Simulation summary

According to DD-PBE0 on HSE06 geometries, a substitutional titanium impurity at the zirconium site in m-zirconia (charge -2, spin 1, about C1 symmetry, nucleus: Ti with 7 O at 2.15 to 2.35 Å, part of the defect and with the most spin) (remark: transition-metal guests' couplings missed their lab check; much of the isotropic part may be the PAW potential's error; the orbital term is left out, and may be large) has an isotropic ⁴⁷Ti hyperfine coupling a of 37.8 MHz.
At the a collision-limit estimate on ωB97M-V//PBE0-D3(BJ) level, the gas-phase reaction ReI → Re + I (remark: not checked against measurements; a ground state's spin is unsure) shows a log10 of an upper bound on the high-pressure rate constant in s⁻¹ (200 °C) of -4.2, a log10 of an upper bound on the high-pressure rate constant in s⁻¹ (300 °C) of -1.1 and a log10 of an upper bound on the high-pressure rate constant in s⁻¹ (400 °C) of 1.1.
At the r²SCAN+rVV10 level, the reaction SiMe3(NMe2) → SiMe3* + NMe2* (dissociative adsorption) on uncovered Au(111) surface (slab model with a 1.16 nm² lateral cell) shows a zero-point correction to the activation barrier (from the adsorbed state) of -0.04 eV, a zero-point correction to the transition-state energy (relative to the separated reactants) of -0.05 eV and a zero-point correction to the adsorption energy before reaction of -0.01 eV.
According to RPBE, orthorhombic nickel monosilicide in Pmmn (with lattice parameters ordered a < b) (remark: not checked against measurements) has a ballistic conductance per area (across the (001) plane) of 0.618 ×10¹⁵ S/m², a ballistic conductance per area (across the (100) plane) of 0.535 ×10¹⁵ S/m², a ballistic conductance per area (across the (010) plane) of 0.510 ×10¹⁵ S/m², a ballistic conductance per area (across the (110) plane) of 0.522 ×10¹⁵ S/m², a ballistic conductance per area (across the (101) plane) of 0.599 ×10¹⁵ S/m² and a ballistic conductance per area (across the (011) plane) of 0.575 ×10¹⁵ S/m².
According to rev-vdW-DF2, Ti(CH$_3$)Cl on the Si-terminated (021) facet of TiSi$_2$ in the C49 structure (axis convention a < c < b) has a net Bader charge on the adsorbate of 0.04 e, a work function change on adsorption (one adsorbate per 1.36 nm²) of -0.01 eV and a highest harmonic wavenumber of the adsorbate of 2999 cm-1.
According to r²SCAN+rVV10, a surface Ti atom (bonded to 5 N, and to N of the adsorbate; 0.1 Å below the adsorbate-free surface's top heavy atom; one of 2 alike) beside intact adsorbed N2H4 on bare (100) face of TiN (adsorbed at a surface density of 0.86 × 10¹⁴ per cm²) has a shortest bond length Ti-N of 2.05 Å, a longest bond length Ti-N of 2.14 Å and a bond length Ti-N (to the adsorbate) of 2.43 Å.
According to B2GP-PLYP-D3(BJ)//ωB97X-D3(BJ), SbCl(NCO)⁺ formation from gas-phase SbCl$_2$(NCO) (e⁻ + SbCl$_2$(NCO) → SbCl(NCO)⁺ + Cl + 2e⁻) (remark: not checked against measurements) has a thermochemical threshold energy at 0 K of 11.45 eV.
At the r2SCAN level, an O atom (bonded to 1 In, 1 Ga and 2 Zn; 3.46 Å from the defect) at an O vacancy (charge +2; the missing O was bonded to 3 In and 1 Zn; nearest metals In at 2.2 Å, In at 2.6 Å, Zn at 2.7 Å, In at 2.7 Å and In at 3.3 Å) in amorphous In-Ga-Zn-O (In:Ga:Zn = 2:1:1) (remark: such values missed their lab check; a learned potential made the glass; includes a lasting rearrangement of the glass) shows a quadrupole coupling C_Q of ¹⁷O of 3.78 MHz and a field-gradient asymmetry η of 0.78.
At the PBE0-D3(BJ) level, the gas-phase reaction Al(CH3)ClI → AlClI + CH3 (remark: not checked against measurements) shows a reaction enthalpy at 298 K of 327.6 kJ/mol and a reaction entropy at 298 K and 1 bar of 142 J/(mol K).
At the rev-vdW-DF2 level, CH3C adsorbed on Si/Ti-terminated Ti5Si3(0001) (remark: the program warned about an electronic state) shows a net Bader charge on the adsorbate of -1.23 e, a work function change on adsorption (one adsorbate per 1.44 nm²) of -0.21 eV and a highest harmonic wavenumber of the adsorbate of 2981 cm-1.
At the LAK on r²SCAN geometries level, β-Ga$_2$O$_3$ (space group C2/m) doped with 1.6×10²¹ cm⁻³ Ta (4.17% substitution on the Ga sublattice) (periodically repeated neutral dopants, site with 6 O neighbors, r2SCAN lattice constants of the pristine host, no SOC) (remark: the same calculation in HSE06 missed its lab check) shows a rise of the absorption edge (undoped host with as many electrons in rigid bands) of 1.350 eV, an optical effective mass (undoped host with as many electrons in rigid bands) of 0.483 m_e and a unscreened plasma energy (undoped host with as many electrons in rigid bands) of 2.13 eV.
At the CCSD(T)//ωB97X-D3(BJ) level, the dissociative (e,2e) ionization of gas-phase Ir(SiH$_3$)(CO)$_2$ to CO⁺ and neutral Ir(SiH$_3$)(CO) (remark: not checked against measurements) shows a thermochemical threshold energy at 0 K of 15.91 eV.
At the HSE06 level, a substitutional hafnium dopant in cubic diamond (carbon) (chemical potentials referenced to the elemental phases) (remark: a hybrid suits this metal reservoir poorly; not checked against measurements) shows a formation energy with Fermi level in mid gap of 13.36 eV, a most stable charge with Fermi level in mid gap of 0.00 e, a formation energy with Fermi level at valence band top (charge +1) of 12.86 eV and a formation energy with Fermi level at valence band top (charge 0) of 13.36 eV.
According to B2GP-PLYP-D3(BJ)//ωB97X-D3(BJ), the splitting of a free NbOF molecule into neutral NbF and O fragments (remark: not checked against measurements) has a bond dissociation energy at 0 K of 7.70 eV.
At the PBEsol (partly with r²SCAN force constants) + T-matrix and Boltzmann transport level, a substitutional nitrogen impurity at the oxygen site in rutile tin dioxide (defect charge -1, conc. 1E20 cm-3, w/o free-carrier scattering, directional avg.) (remark: the same calculation in r2SCAN missed its lab check on dopants that give free carriers; the defect's scattering is probably a little low) shows a reduction of the lattice thermal conductivity at 300 K of 5.9 % and an added thermal resistivity at 300 K of 1.6 m K/kW.
At the HSE06 level, wurtzite AlN with Zn on 12.5% of the cation sites and W on 4.17% of the cation sites (stress-free, one quasi-random Al40Zn6W2N48 cell) shows a longitudinal sound speed along c at open circuit of 9.22 km/s.
According to r²SCAN ΔSCF on r²SCAN+rVV10 geometries, an F atom (in F4HMoO; bonded to Mo, and to Hf of the surface; one of 2 alike) of the adsorbed product of the step O-MoF5* + H2O → O-MoF4(OH)* + HF (earlier: MoF6 binds at O-H and loses F as HF) on OH-terminated m-HfO$_2$($\bar{1}$11) (terminal OH: 2.3 nm⁻², bridging OH: 2.3 nm⁻²) (adsorbed at a surface density of 0.76 × 10¹⁴ per cm²) (remark: not checked against measurements; the product may have lower forms) has a core-level F 1s binding-energy shift (relative to F bonded to Mo in gaseous MoF6) of -2.99 eV, an initial-state part of the F 1s shift (relative to F bonded to Mo in gaseous MoF6) of -1.82 eV and a final-state (screening) part of the F 1s shift (relative to F bonded to Mo in gaseous MoF6) of -1.17 eV.
According to ωB97X-D3(BJ), gaseous WO(OH)⁻ (triplet, anion of: hydroxooxotungsten) (remark: a ground state's spin is unsure) has a Hirshfeld charge on the W atom of -0.21 e, a Hirshfeld charge on the lone O on the central W of -0.50 e, a Hirshfeld charge on the hydroxo ligand of -0.29 e, a Hirshfeld spin population on the W atom of 2.03, a Hirshfeld spin population on the lone O on the central W of -0.04 and a Hirshfeld spin population on the hydroxo ligand of 0.01.
At the PBEsol ΔSCF on r²SCAN geometries level, an O atom (bonded to 1 Al at 1.89 Å, 1 W at 2.01 Å and 1 Hf at 2.09 Å; bonded to the added Al; 2.0 Å into the monoclinic HfO2(010) from the electrode's outer plane) at Al on Hf's site (3.0 Å into the monoclinic HfO2(010) from the electrode's outer plane) in a stack of m-HfO$_2$(010) between two W(110) contacts (5.6 extra O/nm²) (remark: atoms' shifts narrowly missed their lab check; one small model of the interface) shows a core-level O 1s binding-energy shift (relative to the same atom without the defect) of -0.27 eV, an initial-state part of the O 1s shift (relative to the same atom without the defect) of -0.31 eV and a final-state (screening) part of the O 1s shift (relative to the same atom without the defect) of 0.04 eV.
At the PBE0-D3(BJ)//ωB97X-D3(BJ) level, the appearance of Cl⁺ from gaseous BCl(OH) under electron impact (co-products: B(OH) + 2 e⁻) (remark: not checked against measurements) shows a thermochemical threshold energy at 0 K of 16.38 eV.
At the r2SCAN level, wurtzite GaN with Sc on 12.5% of the cation sites (stress-free, one quasi-random Ga42Sc6N48 cell, uniform polarization reversal through the layered hexagonal structure) shows a spontaneous polarization (half the charge switched along c) of 127.9 μC/cm².
At the PBE0-D3(BJ) level, the gas-phase reaction Hf(NMe2)4 + H2S → Hf(NMe2)3(SH) + HNMe2 (remark: not checked against measurements; the reactants first form a complex; the barrier from the reactants' complex may be much higher) shows an activation enthalpy at 298 K (one step, from separated reactants) of -12.5 kJ/mol and an activation entropy at 298 K and 1 bar (one step, from separated reactants) of -162 J/(mol K).
According to r2SCAN, an O atom (bonded to 2 In and 1 Ga; to 2 In and 2 Ga without the defect; 2.08 Å from the defect) at interstitial H (charge -1; as a hydroxyl; nearest metals Ga at 2.5 Å, Ga at 2.7 Å, In at 2.7 Å, Zn at 2.7 Å and Ga at 2.8 Å) in glassy InGaZnO$_4$ (remark: such values missed their lab check; a learned potential made the glass; it may ionize in a larger cell; metals trap two of the electrons, and in HSE06 such forms are almost never as stable as charge +1; includes a lasting rearrangement of the glass) has a quadrupole coupling C_Q of ¹⁷O of -4.38 MHz and a field-gradient asymmetry η of 0.77.
At the r²SCAN on r²SCAN+rVV10 geometries level, the reaction Ti-O + H2O → Ti-OH + H-O of one molecule with one Ti-O bond in amorphous SrTiO3 (at one 1.8 Å bond picked for a low transition state, with the attacked Ti bonded to 5 O, and the leaving O to 1 Ti and 3 Sr at angles of 100°, 100° and 106° to the bond) (remark: barely checked against measurements; a learned potential made the glass; other bonds change too; probably about 0.2 eV too low, to judge by coupled cluster on molecules; the search is unsure in glasses with a metal; includes the molecule's move from another atom, where it may react more easily; the attacked bond doesn't fully break; a higher saddle may lie on the way) shows an activation barrier (from the molecule's lowest state beside the bond) of 0.29 eV.
According to DD-r²SCAN, nickel at an interstitial site in wurtzite gallium nitride in P6$_3$mc (most stable configuration of each charge state) (remark: not checked against measurements) has a relaxation volume (charge +2, Fermi level at the valence band top) of 9.7 Å³, a relaxation volume (charge +2, Fermi level at the conduction band bottom) of 21.8 Å³, a slope of the formation energy with tensile biaxial strain in the (001) plane (charge +2, Fermi level at the valence band top) of -295 meV/% and a slope of the formation energy with tensile strain under uniaxial stress along [100] (charge +2, Fermi level at the valence band top) of -99 meV/%.
At the transition-state theory with Eckart tunneling on r²SCAN-D4//ωB97X-D3(BJ) level, the gas-phase reaction HfI4 + Si(OOH)(OSiH3)3 → Hf(OOSi(OSiH3)3)I3 + HI (second reactant: a molecular model of a hydroperoxide; surface modeled: silica) (remark: not checked against measurements; another of the model's groups binds in the highest saddle, which may lie too low; overstated, as the saddle lies below the reactants) shows a log10 of the rate constant in cm³ molecule⁻¹ s⁻¹ (100 °C, high-pressure limit) of -13.4, a log10 of the rate constant in cm³ molecule⁻¹ s⁻¹ (200 °C, high-pressure limit) of -14.1, a log10 of the rate constant in cm³ molecule⁻¹ s⁻¹ (300 °C, high-pressure limit) of -14.6 and a log10 of the rate constant in cm³ molecule⁻¹ s⁻¹ (400 °C, high-pressure limit) of -14.9.
According to rev-vdW-DF2, the loss of one H atom from adsorbed CHOH to the Al/Ir-terminated IrAl(110) surface, leaving HCO* and H* has a O-H distance in the transition state (breaking bond) of 1.40 Å, a magnitude of the transition state's imaginary frequency (rigid slab) of 1014 cm-1, a net Bader charge on the adsorbate in the transition state of -0.11 e and a zero-point correction to the forward barrier of -0.19 eV.
At the r2SCAN level, a single N-for-O substitution in an amorphous oxide with cation composition In:Ga:Zn = 1:3:2 (where the host O had one 1.87 Å bond to Ga and two bonds to In of 2.07 and 2.07 Å) (remark: a learned potential made the glass; not checked against measurements, and a related check on crystals missed; a single hole may be bound too weakly; one site in one model; the holes would rather be in the valence band) shows an effective correlation energy U of 1.29 eV.
At the transition-state theory on rev-vdW-DF2//r²SCAN+rVV10 level, the reaction BuSH → SBu* + H* (by S-H scission, with the H going to the surface's O; BuSH = butanethiol) on Ru(0001), with a quarter layer of O in hcp hollows (2×2) (1.01 nm² cell, gas at 10 Pa) (remark: this method missed its lab check on sticking probabilities) shows a log10 of the rate constant of the reaction from the adsorbed state in s⁻¹ (250 °C) of 9.0.
According to a collision-limit estimate on r²SCAN-D4//PBE0-D3(BJ), the gas-phase reaction Zr(SiH3)(NMe2)3 → Zr(NMe2)3 + SiH3 (remark: not checked against measurements) has a log10 of an upper bound on the high-pressure rate constant in s⁻¹ (200 °C) of -10.6, a log10 of an upper bound on the high-pressure rate constant in s⁻¹ (300 °C) of -5.5 and a log10 of an upper bound on the high-pressure rate constant in s⁻¹ (400 °C) of -2.0.
According to PBEsol on r²SCAN geometries, an extra Mo atom in amorphous HfSiO4 (charge +1, Fermi level at mid-gap, mean over cells' lowest sites) (remark: not checked against measurements; a learned potential made the glass) has a solution energy (against bulk Mo) of 3.41 eV and a solution energy (against a free Mo atom) of -3.71 eV.
According to r²SCAN+rVV10, Sc-doped wurtzite AlN with Sc on 33.3% of cation sites, filling adjacent (0001) planes one after another (no external stress, supercell composition Al$_{32}$Sc$_{16}$N$_{48}$) has a longitudinal sound speed along c at open circuit of 9.40 km/s.